Calculated properties

an Al1 Rh5 Ti4(1 0 1) slab (P4/mmm, No. 123) (11.5 Å thick) was studied in DFT-PBEsol, where its electronic density of states near the Fermi level (within about 0.2 eV) equals 0.810 states/eV per atom. a Sb1 Sc1 Y1(1 0 0) slab (P4/nmm, No. 129) (6.4 Å thick) was studied in MS-PBEl, where its electronic density of states near the Fermi level (within about 0.2 eV) equals 1.259 states/eV per atom. an Au4 Bi3 Sn2(1 0 0) slab (C2/m, No. 12) (11.8 Å thick) was studied in r2SCAN+SOC (remark: doubtful), where its electronic density of states near the Fermi level (within about 0.2 eV) equals 0.341 states/eV per atom. Within DFT-r2SCAN, an Al1 Co3 Nb2(10-10) slab (P63/mmc, No. 194) (4.2 Å thick) is found to have an electronic density of states near the Fermi level (within about 0.2 eV) of 1.240 states/eV per atom. Cu1 Ge2 La1 Ni1 (P4/nmm, No. 129) was studied in r2SCAN+rVV10, where its electronic density of states near the Fermi level (within about 0.2 eV) equals 0.400 states/eV per atom. Within DFT-r2SCAN, C1 Hf2 Rh6 (Fm-3m, No. 225) is found to have an electronic density of states near the Fermi level (within about 0.2 eV) of 0.653 states/eV per atom. a Cu1 Pd2 V1(1 1 0) slab (P4/mmm, No. 123) (9.6 Å thick) was studied in vdW-DF3-opt1, where its electronic density of states near the Fermi level (within about 0.2 eV) equals 0.848 states/eV per atom. Within DFT-r2SCAN, a Ni1 Pd1 Sn1 Zr1(1 1 0) slab (F-43m, No. 216) (4.5 Å thick) is found to have an electronic density of states near the Fermi level (within about 0.2 eV) of 0.761 states/eV per atom. a N5 Ti2 V2 Zr1(0 0 1) slab (I4/mmm, No. 139) (10.6 Å thick) was studied in TM, where its electronic density of states near the Fermi level (within about 0.2 eV) equals 0.660 states/eV per atom. Al2 Co1 Cu1 Ni1 (P3m1, No. 156) was studied in mBEEF, where its electronic density of states near the Fermi level (within about 0.2 eV) equals 0.530 states/eV per atom. A (10-10) thin film of Ge1 Ni3 Si2 Ti3 (thickness: approx. 10 Å, indexing: ordered cell, substitution: Pb for outermost Si) was studied in vdW-DF3-opt1, where its electronic density of states near the Fermi level (within about 0.2 eV) equals 0.837 states/eV per atom. Within DFT (LDA), a (110) thin film of Ge1 Mg1 O3 (roughly 8 Å in thickness, outermost O sites occupied by Se) is found to have an electronic density of states near the Fermi level (within about 0.2 eV) of 0.100 states/eV per atom. Within DFT-HSE06, an Au1 Pd1 Sb2(10-10) slab (P-3m1, No. 164) (14.7 Å thick) is found to have an electronic density of states near the Fermi level (within about 0.2 eV) of 0.368 states/eV per atom. Within r2SCAN+rVV10, a Ni3 Zn2 Zr1(10-10) slab (P-3m1, No. 164) (7.2 Å thick) is found to have an electronic density of states near the Fermi level (within about 0.2 eV) of 0.564 states/eV per atom. Within DFT-HSE06, the (10-10) surface of Hf2ZrC2N (P-3m1) (11.3 Å film) is found to have an electronic density of states near the Fermi level (within about 0.2 eV) of 0.202 states/eV per atom. Within DFT-r2SCAN, the (010) surface of Sc3Co2Si4 (C2/m) (5.8 Å film) is found to have an electronic density of states near the Fermi level (within about 0.2 eV) of 0.748 states/eV per atom. Within HISS+SOC, a Mo1 Ta1 W2(1 1 0) slab (F-43m, No. 216) (4.5 Å thick) (remark: doubtful) is found to have an electronic density of states near the Fermi level (within about 0.2 eV) of 0.576 states/eV per atom. The (100) surface of Np2Rh2In (P4/mbm) (11.2 Å film) was studied in DFT (LDA), where its electronic density of states near the Fermi level (within about 0.2 eV) equals 3.035 states/eV per atom, its spin polarization around the Fermi energy equals 77.58 % and its largest local magnetic moment (spin contribution) equals 3.375 μB. Within DFT-HSE06, an ordered Ta2Ga0.5Al0.5C(11-20) slab (P-6m2, No. 187) (6.2 Å thick) is found to have an electronic density of states near the Fermi level (within about 0.2 eV) of 0.389 states/eV per atom. Within TM, B4 Ta1 W2 (Immm, No. 71) is found to have an electronic density of states near the Fermi level (within about 0.2 eV) of 0.304 states/eV per atom. Within DFT (LDA), the (110) surface of La2CoAg (P21/m) (10.3 Å film) is found to have an electronic density of states near the Fermi level (within about 0.2 eV) of 0.793 states/eV per atom. Within DFT-r2SCAN, a (11-20) thin film of Al1 C1 V2 (thickness: approx. 7 Å, indexing: ordered cell, substitution: Sn for outermost Al) is found to have an electronic density of states near the Fermi level (within about 0.2 eV) of 0.661 states/eV per atom. Within vdW-DF-cx, CsCl-type LuCd (Pm-3m, No. 221) is found to have an electronic density of states near the Fermi level (within about 0.2 eV) of 0.803 states/eV per atom and a mean Fermi velocity ⟨v_F⟩ of 4.653 10⁵ m/s. The (100) surface of Ag2Zn3Ga2 (C2/m) (17.3 Å film) was studied in DFT-r2SCAN, where its electronic density of states near the Fermi level (within about 0.2 eV) equals 0.300 states/eV per atom.